{"formula": "near-interface Si dangling bond backed by three O, SiO2 on Si0.5Ge0.5(001) strained to Si", "case": "3.6 Å into the amorphous SiO2 from interface 2, total charge 0, reaction: Si• + NH3 → Si-NH2 + H", "xc": "r2SCAN", "remark": "one path at one site in one model; the bonds that change differ from those named; an end point may not be fully relaxed; more than one step, with one saddle converged; not checked against measurements", "energy of the transition state relative to the neutral dangling bond alone and NH3 in the gas [eV]": -0.09}
{"formula": "unsaturated bond on a Ga atom bonded to three N atoms, close to the interface of SiO2 on the polar faces of Al0.25Ga0.75N", "case": "0.6 Å into the Al0.25Ga0.75N from interface 1, the metal face, (0001), of Al0.25Ga0.75N against SiO2, total charge 0, reaction: among the atoms of Ga• + NH3, a step that breaks N-H and forms Ga-H", "xc": "r2SCAN", "remark": "one path at one site in one model; a more direct path may be much lower; not checked against measurements", "energy of the transition state relative to the neutral dangling bond alone and NH3 in the gas [eV]": 0.10}
{"formula": "Si dangling bond back-bonded to three Si atoms near the HfO2/Si(001) interface", "case": "0.6 Å into the Si from interface 1, the upper (001) face of Si against HfO2, total charge 0, reaction: Si• + NH3 → Si-NH2 + H", "xc": "r2SCAN", "remark": "one path at one site in one model; the bonds that change differ from those named; the released atom ends up bonded, not free; not checked against measurements", "energy of the transition state relative to the neutral dangling bond alone and NH3 in the gas [eV]": 1.39}
{"formula": "a Si dangling bond (backed by two Si and one O) near the interface of HfO2/SiO2 on Si(001) (model 2)", "case": "0.5 Å into the Si from interface 1, the upper (001) face of Si against SiO2, total charge 0, reaction: Si• + NH3 → Si-NH2 + H", "xc": "LC-ωPBE", "remark": "one path at one site in one model; the bonds that change differ from those named; the released atom ends up bonded, not free; not checked against measurements", "energy of the transition state relative to the neutral dangling bond alone and NH3 in the gas [eV]": 0.21, "energy of the final state relative to the neutral dangling bond alone and NH3 in the gas [eV]": -1.54}